Relaxed structures from a DFT study of the reaction TaI5* → TaI4* + I* on Si-terminated TaSi2(10-12) precovered with 6.5 CH3 per nm²

They can include metastable forms and reference structures, such as a clean host or a free molecule. Learned potentials proposed many of the starting structures, and made any amorphous part.

A slab (C10H30Si60Ta27), relaxed in rev-vdW-DF2 with the first 45 atoms held:
127
Lattice="14.3049 0 0 -4.6427 10.6756 0 0 0 30" pbc="T T F"
Si 10.787 1.638 6
Si 6.519 2.264 6.038
Si -0.298 5.197 6
Si 9.74 5.822 6.038
Si 2.923 8.755 6
Si -1.344 9.381 6.038
Si 13.721 0.529 6.488
Si 2.636 4.087 6.488
Si 5.857 7.646 6.488
Ta 8.317 0.564 6.88
Si 4.068 1.101 6.86
Ta 11.538 4.123 6.88
Si 7.289 4.66 6.86
Ta 0.454 7.681 6.88
Si 10.509 8.218 6.86
Ta 0.257 3.004 7.31
Ta 3.478 6.563 7.31
Ta 6.698 10.121 7.31
Ta 1.67 0.107 7.74
Ta 4.891 3.665 7.74
Ta 8.112 7.224 7.74
Si 9.069 3.049 7.759
Si -2.015 6.607 7.759
Si 1.205 10.166 7.759
Si 12.182 1.921 8.132
Si 1.098 5.48 8.132
Si 4.319 9.038 8.132
Si 6.761 2.045 8.581
Si 2.493 2.671 8.62
Si 9.981 5.604 8.581
Si 5.714 6.229 8.62
Si -1.103 9.162 8.581
Si 8.935 9.788 8.62
Si 9.695 0.936 9.069
Si -1.389 4.494 9.069
Si 1.831 8.053 9.069
Si 0.042 1.508 9.442
Si 3.263 5.067 9.442
Si 6.483 8.625 9.442
Ta 4.291 0.971 9.461
Ta 7.512 4.53 9.461
Ta 10.733 8.088 9.461
Ta 10.536 3.411 9.891
Ta -0.548 6.97 9.891
Ta 2.672 10.528 9.891
Si 5.064 3.467 10.314
Ta 0.874 4.093 10.272
Si 8.268 7.009 10.303
Ta 4.077 7.621 10.258
Si -2.828 10.573 10.291
Ta 11.952 0.513 10.369
Si 8.17 2.322 10.688
Si 11.404 5.88 10.678
Si 0.318 9.431 10.679
Si 12.796 3.092 11.127
Si 1.684 6.641 11.132
Si 4.919 10.211 11.158
Si 2.691 2.492 11.279
Si 5.904 6.034 11.264
Si 9.115 9.61 11.364
Si 5.654 1.385 11.77
Si 8.869 4.926 11.773
Si -2.228 8.492 11.791
Ta 0.313 1.451 11.979
Ta 3.479 4.984 11.969
Ta 6.689 8.534 11.997
Si 10.364 1.878 12.148
Si -0.729 5.464 12.148
Si 2.503 9.005 12.175
Ta 3.303 0.243 12.309
Ta 9.739 7.339 12.347
Ta 6.533 3.808 12.39
Ta 7.924 0.834 12.782
Ta 11.183 4.399 12.771
Si 4.266 7.365 12.843
Ta 0.077 7.965 12.788
Si 1.122 4.002 12.858
Si 12.338 0.585 13.081
Si 7.374 6.345 13.204
Si 4.144 2.801 13.26
Si -3.677 9.953 13.292
Si 8.873 3.141 13.539
Si 0.933 10.314 13.548
Si -2.271 6.735 13.565
Si 1.934 6.355 13.74
Si 4.816 9.562 13.735
Si -1.011 3.079 13.761
H 6.232 4.28 14.52
C 6.613 5.343 14.675
H 7.571 0.882 14.874
H 10.859 4.389 14.865
H -0.27 7.971 14.897
C 11.998 0.283 14.952
C 6.523 0.434 15.02
C 9.856 3.853 15.029
H 5.715 5.881 15.018
C 3.612 2.46 15.086
C -1.233 7.369 15.053
H 10.992 0.648 15.206
H 2.572 2.798 15.207
C -3.841 9.709 15.191
H 7.413 9.886 15.181
H 3.662 1.401 15.379
H 5.95 1.253 15.472
H 7.334 5.253 15.5
H 9.945 8.792 15.502
H 12.728 0.813 15.574
H 9.278 4.596 15.593
C 2.267 6.004 15.599
H -0.902 6.488 15.622
C 4.739 9.105 15.613
H -2.826 9.716 15.618
H -4.369 10.576 15.607
H 10.132 3.017 15.69
C -0.645 3.06 15.652
H 3.169 5.391 15.742
H -1.826 8.023 15.703
H 4.247 3.044 15.774
H 3.77 8.636 15.839
H 2.067 10.324 15.767
H 0.137 2.34 15.938
H -0.29 4.069 15.92
H 5.534 8.388 15.871
H 1.415 5.471 16.049
H 2.393 6.953 16.144
H 12.755 2.862 16.246
H 4.847 9.994 16.252
